Nb2Ru3Ge2 [R3m, no. 160] was studied in r2SCAN, where its formation energy equals -0.46 eV/atom.
Within r2SCANh, Mg3Al2N4 [C2/c, no. 15] is found to have a formation energy of -1.15 eV/atom.
Within r2SCAN, Ra2Ba3Ta4O15 [P-3m1, no. 164] is found to have a formation energy of -3.29 eV/atom.
Y7BeIn8Te16 [C2] was studied in r2SCAN, where its formation energy equals -1.02 eV/atom.